DFT results

1. Sm-Au-Cd compound Sm2Au2Cd (#127): r²SCAN V/N 24.4 A^3/atom
2. strontium palladium oxide Sr3Pd2O5 (#71): r2SCAN+rVV10 formation enthalpy -2.15 eV per atom
3. BaSr3H4I4 (Pmm2): r2SCAN+rVV10 magnetic moment per atom 0.00 μB per atom
4. LaCuSi (P-6m2): r2SCAN+rVV10 formation enthalpy -0.66 eV per atom
5. zinc indium gallium oxide ZnInGaO4 (#160): r²SCAN (remark: without LO-TO splitting) maximum zone-center phonon frequency (no LO-TO splitting) 648 cm^-1
6. rubidium thallium magnesium telluride RbTlMg3Te4 (#3): r2SCAN+rVV10 density ρ 4.70 g/cm³, energy relative to competing phases 41 meV atom⁻¹, cohesive energy per atom 3.02 eV per atom
7. Sr-Co-Sn compound SrCoSn3 (#107): isotropic Eliashberg theory in PBEsol superconducting Tc within the isotropic approximation to Eliashberg theory 0.0 K
8. cerium iridium antimonide CeIrSb (#156): r²SCAN V/N 23.2 A^3/atom
9. strontium osmium oxide SrOsO3 (#221): r²SCAN V/N 12.4 A^3/atom
10. calcium zinc phosphide CaZnP2 (#166): r²SCAN V/N 19.9 A^3/atom
11. HgCd3P2I2 (P21), temperature: 300: PET-MAD, anharmonic (SCPH) (on a structure that the potential relaxed and DFT didn't) static ω_min in the supercell (SCPH, ML potential, T = 300 K) 19 cm^-1, static frequency of the softest cell-doubling mode at 300 K (SCPH, machine-learned potential) 19 cm^-1, static SCPH frequency of the lowest zone-center optical mode (when polar) at 300 K using an MLIP 23 cm^-1, anharmonicity measure σ^A at 300 K (SCPH, MLIP) 0.29, vibrational free energy at 300 K from SCPH with a machine-learned potential -61.8 meV atom⁻¹, SCPH stabilisation temperature with a machine-learned force field 0.0 K
12. LaAu2 (I4/mmm): r²SCAN magnetic moment per atom 0.00 μB per atom